[GGA-PBEsol] Te (space group P3₁21), uniaxial strain ε = -1.2% along [0001] (remark: doubtful: it relaxed to a cell whose proportions differ from the given one's by over 8%): E_strained − E_unstrained = 0.797 meV atom⁻¹, axial stress under uniaxial loading (tensile positive) = -0.656 GPa
[HSE] Cl3 Na1 Sn1 (space group Cm): computed band gap = 3.9 eV
[r²SCAN] CuAl2-type Cr₂B (remark: doubtful: two programs disagree under PBEsol): extinction coefficient κ (λ = 589 nm) = 3.888
[PBEsol+DMFT] Co2 F8 Ni1 Sr1 (space group P2/m) (remark: not the ground state): largest paramagnetic-state d-shell local moment at long times = 2.932 μ_B, largest unscreened (instantaneous) d-shell local moment = 2.943 μ_B
[r²SCAN] B1 Ga1 Sb2 Si4 (space group I4̄): density = 4.252 g/cm3, average nearest-neighbour interatomic distance = 2.235 Å, lattice parameter a = 5.553 Å, length of lattice vector c = 11.05 Å, average Sb-site bond length (4 nearest neighbors) = 2.621 Å
[GGA-PBEsol] SrCaCo8Sn4 (space group I422): heat of formation = -0.1 eV per atom
[r²SCAN] Ca2 O4 Si1 (space group I4/mmm), under an applied pressure of 16 GPa: computed smallest direct gap = 5.718 eV
[SOGGA] BaZnGa2In (space group I-4m2): D(E) averaged from about 0.2 eV below to about 0.2 eV above EF = 0.297 states/eV per atom